Rb<sub>2</sub>CuOsO<sub>6</sub> (I4/m), temperature: 300
functional: Boltzmann equation in PET-MAD, on a structure that the potential relaxed and DFT didn't
average lattice thermal conductivity at 300 K from the Boltzmann transport equation with a machine-learned potential: 1.57 W m-1 K-1
lattice thermal conductivity along the most conductive direction at 300 K from the Boltzmann transport equation with a machine-learned potential: 1.98 W m-1 K-1
lattice contribution to the thermal conductivity at 300 K, minimized over direction (Boltzmann equation, ML interatomic potential): 0.74 W m-1 K-1
ratio of maximum to minimum directional lattice thermal conductivity at 300 K from the Boltzmann transport equation with a machine learning interatomic potential: 2.66
average lattice thermal conductivity without isotope scattering at 300 K from the Boltzmann transport equation with a machine-learned interatomic potential: 1.57 W m-1 K-1
mean ratio of phonon linewidth to phonon frequency at 300 K from the Boltzmann equation with MLIP force constants: 6.84 %

Ba<sub>2</sub>LaLuAl<sub>2</sub>O<sub>8</sub> (P2<sub>1</sub>)
functional: HSE06
calculated bandgap energy: 6.13 eV

MgAlB<sub>4</sub> (P6/mmm)
functional: r2SCAN
electrical resistivity due to phonon scattering at 300 K in the direction of highest conductivity, calculated with r²SCAN: 3.29 μΩ cm
ρ<sub>max</sub>/ρ<sub>min</sub> over crystal directions in r2SCAN: 1.59
r2SCAN electron-phonon resistivity at 77 K in the Ziman approximation: 0.09 μΩ cm
phonon-limited temperature coefficient of resistivity α (r2SCAN, 300 K): 0.637 % per K
Drude mean free time of electrons at 300 K from the r2SCAN functional: 33.1 fs
ħω_p (r²SCAN): 6.28 eV

ZnSc4N3 (P63/mmc)
functional: r2SCAN
average screening contribution to the Sc 2p3/2 shift: 0.71 eV